First-principles data

Mo2PtRh [P4/mmm]; r2SCAN meta-GGA (remark: doubtful); resistivity from phonons at 300 K (in the basal plane): 14.49 μΩ cm; resistivity from phonons at 300 K (along c): 19.98 μΩ cm; electron-phonon coupling constant λ: 0.649; electrons' mean free path at 300 K: 6.826 nm
BaPdNiSi [R3m]; r2SCAN meta-GGA; resistivity from phonons at 300 K (in the basal plane): 13.08 μΩ cm; resistivity from phonons at 300 K (along c): 154.6 μΩ cm; electron-phonon coupling constant λ: 0.493; electrons' mean free path at 300 K: 5.927 nm
RhPt3 [P-6m2]; r2SCAN meta-GGA (remark: doubtful); resistivity from phonons at 300 K (in the basal plane): 19.90 μΩ cm
In2AgNiPd [P3m1], at 8 GPa; r2SCAN meta-GGA; resistivity from phonons at 300 K (in the basal plane): 8.081 μΩ cm; resistivity from phonons at 300 K (along c): 13.14 μΩ cm; electron-phonon coupling constant λ: 0.375; electrons' mean free path at 300 K: 10.58 nm
ZnLaAs [P3m1], on the lattice of LaAuAs; DFT (PBEsol) (remark: doubtful); resistivity from phonons at 300 K (in the basal plane): 95.33 μΩ cm; resistivity from phonons at 300 K (along c): 156.3 μΩ cm; electron-phonon coupling constant λ: 0.546; electrons' mean free path at 300 K: 9.554 nm
ScLaMg6 [P4/mmm]; r2SCAN meta-GGA; resistivity from phonons at 300 K (in the basal plane): 19.57 μΩ cm; resistivity from phonons at 300 K (along c): 24.29 μΩ cm; electron-phonon coupling constant λ: 0.294; electrons' mean free path at 300 K: 8.257 nm
Ni2Ti2GeSi [P4mm]; DFT (PBEsol) (remark: doubtful); resistivity from phonons at 300 K (in the basal plane): 35.47 μΩ cm; resistivity from phonons at 300 K (along c): 42.87 μΩ cm; electron-phonon coupling constant λ: 0.149; electrons' mean free path at 300 K: 8.686 nm
RuPd2Sc3 [P4/mmm]; r2SCAN meta-GGA; resistivity from phonons at 300 K (in the basal plane): 11.95 μΩ cm; resistivity from phonons at 300 K (along c): 7.023 μΩ cm; electron-phonon coupling constant λ: 0.207; electrons' mean free path at 300 K: 12.78 nm
Zn2ZrSi [P4/mmm], on the lattice of TiZn2Si; r2SCAN meta-GGA; resistivity from phonons at 300 K (in the basal plane): 5.429 μΩ cm; resistivity from phonons at 300 K (along c): 9.001 μΩ cm; electron-phonon coupling constant λ: 0.202; electrons' mean free path at 300 K: 22.36 nm
Nb4B2SnGe [P-6m2]; r2SCAN meta-GGA; resistivity from phonons at 300 K (in the basal plane): 31.89 μΩ cm; resistivity from phonons at 300 K (along c): 36.78 μΩ cm; electron-phonon coupling constant λ: 0.371; electrons' mean free path at 300 K: 5.885 nm
trigonal BaSi2 [P-3m1]; DFT (PBEsol); resistivity from phonons at 300 K (in the basal plane): 22.77 μΩ cm; resistivity from phonons at 300 K (along c): 41.90 μΩ cm; electron-phonon coupling constant λ: 0.423; electrons' mean free path at 300 K: 7.771 nm
ordered Hf0.75Ti0.25N [P4/mmm]; r2SCAN meta-GGA; resistivity from phonons at 300 K (in the basal plane): 25.07 μΩ cm; resistivity from phonons at 300 K (along c): 27.64 μΩ cm; electron-phonon coupling constant λ: 1.200; electrons' mean free path at 300 K: 3.257 nm
NiCu3 [P6_3/mmc], on the lattice of Cu3Al; r2SCAN meta-GGA; resistivity from phonons at 300 K (in the basal plane): 5.165 μΩ cm; resistivity from phonons at 300 K (along c): 4.123 μΩ cm; electron-phonon coupling constant λ: 0.129; electrons' mean free path at 300 K: 20.05 nm; vs measured: unstrained Cu0.75Ni0.25 (alloy, Fm-3m): resistivity = 30.6 μΩ cm (polycrystal, 293 K, annealed, nominal composition)
Hf2NbTa3C6 [P3m1]; r2SCAN meta-GGA; resistivity from phonons at 300 K (in the basal plane): 26.69 μΩ cm; resistivity from phonons at 300 K (along c): 27.29 μΩ cm; electron-phonon coupling constant λ: 0.720; electrons' mean free path at 300 K: 4.553 nm
Mo5Ti [P-3m1]; r2SCAN meta-GGA; resistivity from phonons at 300 K (in the basal plane): 5.907 μΩ cm; resistivity from phonons at 300 K (along c): 6.819 μΩ cm; electron-phonon coupling constant λ: 0.267; electrons' mean free path at 300 K: 14.90 nm
AlCuMg [I4mm], on the lattice of MgZnAl; r2SCAN meta-GGA; resistivity from phonons at 300 K (in the basal plane): 9.202 μΩ cm; resistivity from phonons at 300 K (along c): 9.592 μΩ cm; electron-phonon coupling constant λ: 0.494; electrons' mean free path at 300 K: 10.25 nm
V2Ga [I4/mmm]; r2SCAN meta-GGA; resistivity from phonons at 300 K (in the basal plane): 21.25 μΩ cm; resistivity from phonons at 300 K (along c): 108.6 μΩ cm; electron-phonon coupling constant λ: 0.428; electrons' mean free path at 300 K: 3.704 nm
SnPd5P [P4/mmm]; r2SCAN meta-GGA; resistivity from phonons at 300 K (in the basal plane): 20.95 μΩ cm; resistivity from phonons at 300 K (along c): 17.52 μΩ cm; electron-phonon coupling constant λ: 0.355; electrons' mean free path at 300 K: 8.814 nm
In2PdSc [P4/mmm]; r2SCAN meta-GGA; resistivity from phonons at 300 K (in the basal plane): 27.16 μΩ cm; resistivity from phonons at 300 K (along c): 19.81 μΩ cm; electron-phonon coupling constant λ: 0.329; electrons' mean free path at 300 K: 5.328 nm
Sn3PtBa [I4mm]; DFT (PBEsol); resistivity from phonons at 300 K (in the basal plane): 18.77 μΩ cm; resistivity from phonons at 300 K (along c): 26.78 μΩ cm; electron-phonon coupling constant λ: 0.317; electrons' mean free path at 300 K: 10.70 nm
Ni5ZrAs [P4/mmm], on the lattice of ZrPd5As; DFT (PBEsol); resistivity from phonons at 300 K (in the basal plane): 59.24 μΩ cm; resistivity from phonons at 300 K (along c): 69.94 μΩ cm; electron-phonon coupling constant λ: 0.290; electrons' mean free path at 300 K: 4.487 nm
Zn5CuPt2 [I4/mmm]; r2SCAN meta-GGA; resistivity from phonons at 300 K (in the basal plane): 10.49 μΩ cm; resistivity from phonons at 300 K (along c): 8.555 μΩ cm; electron-phonon coupling constant λ: 0.418; electrons' mean free path at 300 K: 9.842 nm
Y2SiTe [I4_1/amd], on the lattice of Y2SiSe; r2SCAN meta-GGA (remark: doubtful); resistivity from phonons at 300 K (in the basal plane): 28.14 μΩ cm; resistivity from phonons at 300 K (along c): 24.56 μΩ cm; electron-phonon coupling constant λ: 0.108; electrons' mean free path at 300 K: 23.32 nm
VAgZn2 [P4/mmm]; r2SCAN meta-GGA; resistivity from phonons at 300 K (in the basal plane): 18.09 μΩ cm; resistivity from phonons at 300 K (along c): 24.90 μΩ cm; electron-phonon coupling constant λ: 0.371; electrons' mean free path at 300 K: 6.516 nm
AlPd2TiSr [I-4m2], on the lattice of SrScPd2Al; DFT (PBEsol); resistivity from phonons at 300 K (in the basal plane): 86.52 μΩ cm; resistivity from phonons at 300 K (along c): 234.5 μΩ cm; electron-phonon coupling constant λ: 0.631; electrons' mean free path at 300 K: 1.712 nm
AlTi3N2 MAX phase, on the lattice of Ti3GaN2; DFT (PBEsol); resistivity from phonons at 300 K (in the basal plane): 39.39 μΩ cm; resistivity from phonons at 300 K (along c): 53.40 μΩ cm; electron-phonon coupling constant λ: 0.400; electrons' mean free path at 300 K: 4.558 nm
ThSi2-type barium digermanide [I4_1/amd]; DFT (PBEsol); resistivity from phonons at 300 K (in the basal plane): 97.15 μΩ cm; resistivity from phonons at 300 K (along c): 169.5 μΩ cm; electron-phonon coupling constant λ: 0.900; electrons' mean free path at 300 K: 2.948 nm
Al3Cu2Ir [P-3m1]; r2SCAN meta-GGA; resistivity from phonons at 300 K (in the basal plane): 9.947 μΩ cm; resistivity from phonons at 300 K (along c): 13.46 μΩ cm; electron-phonon coupling constant λ: 0.337; electrons' mean free path at 300 K: 12.49 nm
Mg2BaGe2 [I4/mmm]; r2SCAN meta-GGA (remark: doubtful); resistivity from phonons at 300 K (in the basal plane): 68.72 μΩ cm; resistivity from phonons at 300 K (along c): 61.26 μΩ cm; electron-phonon coupling constant λ: 0.230; electrons' mean free path at 300 K: 10.58 nm
AlB2-type zirconium boride; DFT (PBEsol); resistivity from phonons at 300 K (in the basal plane): 4.495 μΩ cm; electron-phonon coupling constant λ: 0.114; electrons' mean free path at 300 K: 50.49 nm; vs measured: resistivity = 9.2 μΩ cm (AlB2 type, 293 K)
Ti2NbC2N [P3m1], on the lattice of HfTi2C2N; r2SCAN meta-GGA; resistivity from phonons at 300 K (in the basal plane): 35.61 μΩ cm; resistivity from phonons at 300 K (along c): 60.06 μΩ cm; electron-phonon coupling constant λ: 0.799; electrons' mean free path at 300 K: 3.155 nm
Cu3TiS4 [I-42m]; DFT (PBEsol) (remark: doubtful); resistivity from phonons at 300 K (in the basal plane): 513.8 μΩ cm; resistivity from phonons at 300 K (along c): 534.9 μΩ cm; electron-phonon coupling constant λ: 2.906; electrons' mean free path at 300 K: 0.749 nm